Calculated properties

r²SCAN+rVV10 predicts that a surface Zr atom (bonded to 6 O, and to N of the adsorbate; 1.6 Å below the adsorbate-free surface's top heavy atom) beside intact adsorbed imidazole on ZrO2(-111) (monoclinic, hydroxylated, bridging OH at 4.5 nm⁻²) (coverage 0.75 per nm²) has a shortest Zr–O bond of 2.05 Å, a largest bond length d(Zr–O) of 2.33 Å and a Zr–N(ads) bond length of 2.40 Å.